| Compound | Space group | System | Functional | DOS within ~0.4 eV of E_F [states/eV per atom] |
|---|---|---|---|---|
| Bi₃In₃Zr₁₀ | P6̄2m | neutral nitrogen in an interstitial position (Nᵢ), 32-atom cell | r2SCAN | 0.633 |
| Mo₂W₃NbC₃ | P3m1 | neutral native carbon interstitial (Cᵢ), 36-atom cell | r2SCAN+SOC | 0.442 |
| ordered Sc₇Hf₀.₅Ti₀.₅ | Amm2 | neutral scandium vacancy (V_Sc) (site 1 of 7), 32-atom cell | r2SCAN | 1.532 |
| Ga₂Ni₄YLa | P6̄m2 | copper-on-nickel substitution (Cu_Ni) (next to 3 Ga, 1 La, 3 Ni and 3 Y), 1 in 16 | LDA | 0.656 |